zirconium disulfide in P-3m1, 1T polytype, shear on the (0001) plane along [2-1-10], all other stress components relaxed by r2SCAN+rVV10 (remark: the indices depend on the axes' setting, which may be turned 180° about c from the usual one) -> Zr-S bond length (most elongated bond of this type) under a shear strain of 8.7% 2.566 Å, Zr-S bond length (most elongated bond of this type) under a shear strain of 9.6% 2.566 Å, Zr-S bond length (most elongated bond of this type) under a shear strain of 10.5% 2.566 Å, Zr-S bond length (most elongated bond of this type) under a shear strain of 14% 2.565 Å